According to LDA (VWN), VSn2Se6 in P-31m (remark: not the ground state; doubtful) has a calculated band-gap energy of 0.00 eV.
According to rev-vdW-DF2, TiBr2Cl in Amm2 (-1% biaxial strain in the (100) plane) (remark: doubtful: the gap is so narrow that the bands may be crossed or inverted) has a calculated lowest direct bandgap of 0.119 eV.
At the r2SCAN meta-GGA level, B-type Sc2O3 in C2/m, No. 12 shows a lattice parameter a of 13.28 Å, a unit-cell parameter b of 3.203 Å, a c-axis length of 8.020 Å, a ρ_calc of 4.099 g cm⁻³, a mean nearest-neighbor separation of 2.079 Å and a conventional unit-cell parameter β of 100.6 deg. Experiment gives it a density of 4.163 g/cm³ (monoclinic).
At the HSE06 hybrid DFT level, TiZr2CrN4 in R3m, No. 160 shows an E_form of -1.50 eV atom⁻¹.